DFT results

| formula | symmetry | theory | atomic volume [Å³ per atom] |
|---|---|---|---|
| Hg3In4S | R-3m, No. 166 | r2SCAN+rVV10 | 24.5 |
| MgSn2Sb2 | Cmc2_1, No. 36 | r2SCAN+rVV10 | 28.5 |
| LiCrTiO4 | P4_322, No. 95 | r2SCAN+U | 10.3 |
| Sc2CuSi3 | Fmmm, No. 69 | DFT-r2SCAN | 16.4 |